Computed values

W segregated at the Σ5 (310)[001] symmetric tilt grain boundary in fcc Cu, substituting on the most open Cu site, one solute atom per 0.81 nm² by r2SCAN (remark: this method missed its lab check) -> segregation energy from a substitutional site in bulk Cu (negative if bound) -0.72 eV